Calculated properties

interstitial H near the interface of amorphous ZrO2 on amorphous Al2O3, 2.7 Å into the amorphous Al2O3 from interface 1, bonded to 1 O at charge +1, bonded to 1 Al at charge -1 by DFT (r2SCAN) (remark: one site in one model; one charge is only metastable; the same calculation in HSE06 missed its lab check) -> Fermi level above the amorphous ZrO2 VBM at which charge states +1 and 0 have equal formation energy 4.91 eV